Formula & Space group & Case & Functional & Remark & Surface energy [J/m2] \\
\hline
Ge4Te3Se & R3m & (21-31) surface & r2SCAN+rVV10 & - & 0.44 \\
Hf4WC5 & P63/mmc & (10-10) surface & DFT-r2SCAN & - & 3.41 \\
Ag$_3$SbS$_4$ & No. 31 & (110) slab & DFT-r2SCAN & perhaps lowered by a distortion & 0.16 \\
CdZn3In2Al2As4S4 & P1 & (100) surface & DFT (LDA) & - & 0.45 \\
Ti$_{15}$W$_{17}$ & No. 225 & (111) slab & DFT-r2SCAN & - & 2.64 \\
Ba$_{40}$MoCBi$_{15}$O$_{15}$ & No. 8 & (101) slab & r2SCAN+rVV10 & - & 0.45 \\
neodymium iridate & No. 44 & (121) slab & DFT-r2SCAN & - & 1.45 \\
Ba2MoO3F4 & Cc & (110) surface & DFT-r2SCAN & - & 0.44 \\
HfNi5 & F-43m & (100) surface & DFT-r2SCAN & - & 2.41 \\
Rb$_2$BeSiO$_4$ & No. 216 & (110) slab, alternative slab cut & DFT-r2SCAN & may be polar & 2.00 \\
La$_3$BC$_2$O & No. 63 & (201) slab & DFT-r2SCAN & - & 0.95 \\
Mg$_2$Sc$_3$Hf$_3$N$_8$ & No. 12 & (110) slab & DFT-r2SCAN & - & 1.42 \\
Nb$_3$Ru & No. 225 & (110) slab & r2SCAN+rVV10 & - & 2.87 \\
K$_{19}$BaO(CN$_2$)$_8$F$_3$ & No. 8 & (20$\bar{1}$) slab & r2SCAN+rVV10 & - & 0.42 \\
CaNi$_4$B & No. 191 & (10$\bar{1}$1) slab, without spin polarization & DFT-PBEsol & - & 1.99 \\
Al$_5$As$_3$S$_3$ & No. 24 & (110) slab & r2SCAN+rVV10 & - & 0.91 \\
cubic cobalt monogermanide & - & (110) slab & DFT-r2SCAN & - & 1.17 \\
α-niobium(IV) oxide & No. 88 & (100) slab & DFT-r2SCAN & - & 1.03 \\
BiBeB$_3$O$_7$ & No. 7 & (210) slab & DFT-r2SCAN & - & 1.10 \\
KTl$_3$Cr$_2$V$_2$Cl$_{10}$F$_2$ & No. 1 & (1$\bar{1}$0) slab & DFT-r2SCAN & - & 0.10 \\
Ti$_3$Ru$_6$AlSi$_2$ & No. 12 & (13$\bar{3}$) slab & DFT-r2SCAN & - & 2.63 \\
orthorhombic NdNiO$_3$ & - & (001) slab & DFT-r2SCAN & - & 1.52 \\
Ca$_5$Si$_2$N$_6$ & No. 12 & (131) slab & DFT-r2SCAN & - & 1.05 \\
MgWSiO6 & P312 & (0001) surface & DFT-r2SCAN & - & 0.67 \\